With PBEsol on r2SCAN geometries, we obtain for zinc in place of an copper atom in amorphous Cu₅₀Zr₅₀ (averaged over sites) (remark: not checked against measurements; a learned potential made the glass; only 1 site gave a value; sites were chosen for an easy hop of the host's atom) a dopant–vacancy pair binding energy, adjacent Cu vacancy, positive if attractive of -0.01 eV.